Calculated properties

## tetragonal TiPbO3, C_O defect (1-fold site), substituted fraction x = 1/18
GGA-PBEsol results
total spin magnetic moment of the cell: 2 Bohr magnetons
largest local spin magnetic moment μ_spin: 0.815 Bohr magnetons

## Zn2Y3Si4 in C2/m
r²SCAN results
near-Fermi-level density of states (DOS, window half-width ≈ 0.2 eV): 0.290 states/eV per atom

## NiCsI3 in P6_3/mmc, (10-10) facet, 6.8 Å slab
HSE results
remark: not the ground state
γ_surf: 0.1 J/m²

## SrAgO2 in C2/m
HSE results
ΔE_f: -1.5 eV/atom

## SnNbTaTe6 in Cm
BEEF-vdW results
average volume per atom: 31 Å3/atom

## Li5PS in P4/mmm, C_P defect, substituted fraction x = 1/8
GGA-PBEsol results
remark: doubtful
total spin magnetic moment of the cell: 0.259 Bohr magnetons
largest local spin magnetic moment μ_spin: 0.103 Bohr magnetons

## AgK2Fr3SbP in R3m
GGA-PBEsol results
modulus of rigidity (Hill average): 7.77 GPa
polycrystalline Young's modulus (Hill): 20.27 GPa
frequency of the highest optical mode at Γ in the computed cell: 284.3 cm-1
enthalpy of mixing ΔH_mix from the R-3m end members Fr3K2AgSb2 and Fr3K2AgP2: 0.687 meV per atom
Voigt-Reuss-Hill Poisson ratio ν_VRH: 0.304
polycrystalline P-wave velocity: 2.242 km/s

## TaZr2S6, Va_Zr⁰ defect in a sheet, 27-site supercell, all Δμ = 0 relative to the elemental phases
mBEEF results
remark: doubtful: it includes the strain energy of another functional's geometry
energy of formation: 6.1 eV

## MnFeAl in P4/nmm
HSE results
calculated energy gap: 0.0 eV

## Pb3MoO8 in Immm
r²SCAN results
remark: doubtful: the cell and its end members may not have kept one structure
enthalpy of mixing ΔH_mix from the P42/mnm end members PbO2 and MoO2: -65.08 meV per atom

## PtHf6P2 in P-62m, (10-10) facet, 19.0 Å slab
HSE results
remark: doubtful: it includes the strain energy of another functional's geometry
γ_surf: 1.7 J/m²

## Fe3Ta2La in P4/mmm, (110) facet, 8.6 Å slab
GGA-PBEsol results
near-Fermi-level density of states (DOS, window half-width ≈ 0.2 eV): 1.188 states/eV per atom
spin polarisation in the vicinity of the Fermi level: -43.13 %
largest local spin magnetic moment μ_spin: 1.133 Bohr magnetons

## La3Al4Ge2 in C2/m, Sn substituting for Ge, 1 in 6
GGA-PBEsol results
ΔE_sub: 0.3 eV

## Ga3Al2P3Sb2 in R3m
vdW-DF3-opt2 results
remark: doubtful: it includes the strain energy of another functional's geometry
ΔE_f: -0.3 eV/atom

## AgRhTi4, (110) film, ~8 Å thick, outermost Rh replaced by Au
HSE results
electron work function: 4.0 eV

## AuPdNiTa in F222
SevenNet-0 (machine-learned potential) results
remark: doubtful: it relaxed to a cell whose proportions differ from the given one's by over 8%
modulus of rigidity (Hill average): 40.41 GPa
polycrystalline Young's modulus (Hill): 113.8 GPa
enthalpy of mixing ΔH_mix from the I4/mmm end members TaPd2Au and TaNi2Au: 35.33 meV per atom
Voigt-Reuss-Hill Poisson ratio ν_VRH: 0.408
polycrystalline P-wave velocity: 4.189 km/s
polycrystalline transverse sound velocity: 1.651 km/s

## Sr4AsPClBr in P2/m
GGA-PBEsol results
calculated energy gap: 1.2 eV

## MgY2CoO6 in R-3, (11-20) surface, 10.8 Å film
r²SCAN results
remark: doubtful: the reference from which the result counts may be unsound
γ_surf: 1.2 J/m²

## Zn2PdAgTi8 in I4/mmm
r²SCAN results
ΔE_f: -0.2 eV/atom

## ZrTe2 in C2/m, (100) facet, 9.5 Å slab
HSE results
calculated energy gap: 0.0 eV

## Zn5MgO6 in Pm, Ag_Zn defect (site 3 of 5), substituted fraction x = 1/10
PBEsol+D3(BJ) results
total spin magnetic moment of the cell: 0.996 Bohr magnetons
largest local spin magnetic moment μ_spin: 0.287 Bohr magnetons

## PdSrSi2Ge in C2
MS-PBEl results
near-Fermi-level density of states (DOS, window half-width ≈ 0.4 eV): 0.321 states/eV per atom

## HfS2 in Fd-3m
GGA-PBEsol results
average volume per atom: 22 Å3/atom

## SnGa2CdO6 in C2/c, In_Sn defect, substituted fraction x = 1/4
HSE results
calculated largest eigenvalue gap in the neighborhood of the Fermi level: 2.515 eV
calculated E_LUMO − E_HOMO: 0.260 eV
total spin magnetic moment of the cell: 1 Bohr magnetons
largest local spin magnetic moment μ_spin: 0.323 Bohr magnetons